r²SCAN+rVV10 run on AgIn3Bi (P21/m) finished: abs. cross section per particle volume (small sphere in water, 400–700 nm) = 7.3 μm²/μm³, abs. cross section per particle volume (small sphere in water, 700–1350 nm) = 2.1 μm²/μm³
DFT-r2SCAN run on TmNi4P2 (P42/mnm) finished: unscreened Drude plasma energy = 2.84 eV, smallest principal value of unscreened ħω_p = 2.63 eV, lowest plasmon frequency = 19.40 eV, Q_LSP (−ε′/ε″) at 633 nm = 0.27, total solar absorptance of an opaque surface = 43 %, VLT (10 nm film) = 36 %
r²SCAN+rVV10 run on BiTeAt (P3m1) finished: distance to the convex hull = 0.0 meV per atom, D_calc = 7.68 g cm⁻³, formation energy per atom including spin-orbit coupling = -0.233 eV/atom
r²SCAN+rVV10 run on Cs2TlLaO4 (I-4) finished: computed minimum vertical gap between the valence and conduction bands = 2.73 eV, computed Eg (with SOC) = 2.33 eV
DFT-r2SCAN run on Ni2RhB (Cmcm) finished: unscreened plasma frequency = 3.65 eV, rms electron group velocity at EF = 2.50 ×10⁵ m/s, electrical resistivity times electron MFP = 10.5 ×10⁻¹⁶ Ω m², min. plasma freq. = 3.51 eV, maximum plasma frequency = 3.79 eV, resistivity–mean free path product along the best axis = 9.86 ×10⁻¹⁶ Ω m²
r²SCAN+rVV10 shifted to the HSE06 gap run on BaAcPSe (R3m) finished: computed absorption edge offset above Eg = 0.07 eV, direct absorption onset at α = 10 μm⁻¹ = 2.03 eV, 589 nm absorption coefficient due to k-conserving transitions = 11 per μm, photovoltaic efficiency limit of a 0.5 μm film from direct optical transitions = 27.9 %
r²SCAN+rVV10 run on Tl2TcI2Br4 (C2/m) finished: size of the spin moment per technetium atom with spin-orbit interaction included = 2.14 μ_B
r²SCAN+U shifted to the HSE06 gap run on CuCo2F9 (C2) finished: principal index of refraction at λ = 589 nm with vibration direction 36° from c = 1.86, refractive index for 589 nm light polarised at an angle of 3° to the b-axis = 1.89, n (λ = 589 nm, E at 37° to a) = 1.89
DFT-r2SCAN run on Ti6AgSn (P-6m2) finished: ⟨q_Bader⟩(Ti) = 0.59 e, ⟨q_Bader⟩(Ag) = -1.71 e, ⟨q_Bader⟩(Sn) = -1.81 e
r²SCAN+rVV10 shifted to the HSE06 gap run on Fr2VS2 (Ibam) finished: refractive index extrapolated to infinite wavelength = 2.26, ε∞ = 5.13, refractive index n (λ = 589 nm) = 2.22, zero-frequency electronic birefringence Δn(0) = 0.170, double refraction for 589 nm light = 0.496, direct absorption onset at α = 1 μm⁻¹ = 1.51 eV
DFT-r2SCAN run on ScMgB4 (P6/mmm) finished: Sc 3d orbital occupancy per atom = 1.8, occupied Sc 3d band centre relative to EF = -2.93 eV, B 2p orbital occupancy per atom = 2.7, occupied B 2p band centre relative to EF = -3.68 eV
r²SCAN+rVV10 shifted to the HSE06 gap run on C13H16N2O2 (Cc) finished: refractive index extrapolated to infinite wavelength = 1.75, ε∞ = 3.07, refractive index n (λ = 589 nm) = 1.81, zero-frequency electronic birefringence Δn(0) = 0.077, double refraction for 589 nm light = 0.078, νd = 19
DFT-r2SCAN run on NaLi2RhH6 (P-3m1) finished: Rh–H nearest-neighbor distance = 1.65 Å, Li–H nearest-neighbor distance = 1.94 Å, Na–H nearest-neighbor distance = 2.32 Å
DFT-r2SCAN run on HfZr2Pt2 (P4/mbm) finished: formation enthalpy = -0.92 eV/atom
DFT-r2SCAN run on Ba(NH3)(BH4)2 (Pnma) finished: formation enthalpy = -0.45 eV/atom
DFT-r2SCAN run on BaAlSn2 (Cmcm) finished: lightness (L*) = 77, a* value = -1, CIELAB yellow-blue coordinate b* = -2, CIELAB chroma C* = 3
DFT-r2SCAN run on Hf3RhSi3 (Cmcm) finished: ⟨q_Bader⟩(Hf) = 1.47 e, ⟨q_Bader⟩(Rh) = -1.54 e, ⟨q_Bader⟩(Si) = -0.96 e
r²SCAN shifted to the HSE06 gap run on MgScCrS4 (Imma) finished: refractive index extrapolated to infinite wavelength = 2.50, ε∞ = 6.24, refractive index n (λ = 589 nm) = 2.71, zero-frequency electronic birefringence Δn(0) = 0.038, double refraction for 589 nm light = 0.056, direct absorption onset at α = 1 μm⁻¹ = 2.78 eV
DFT-r2SCAN run on Sr2AlHO3 (I4mm) finished: hole effective mass mh* in the (001) plane = 0.87 m0
DFT-HSE06 run on NaSrCeF6 (P3) finished: largest sphere-integrated Ce moment magnitude = 0.95 μ_B
DFT-r2SCAN run on Ra2PtScO6 (Fm-3m) finished: computed band gap = 0.00 eV
DFT-r2SCAN run on CaCoIrAs2 (I-4m2) finished: ρλ along the worst axis = 30.1 ×10⁻¹⁶ Ω m²
DFT-r2SCAN run on ZnAl3 (Cmmm) finished: lightness (L*) = 94, a* value = -1, CIELAB yellow-blue coordinate b* = -1, CIELAB chroma C* = 2
DFT-r2SCAN run on CrZn4 (I4/m) finished: reflectance (λ = 450 nm) = 59 %, reflectance (λ = 550 nm) = 62 %, reflectance (λ = 633 nm) = 62 %, reflectance (λ = 650 nm) = 63 %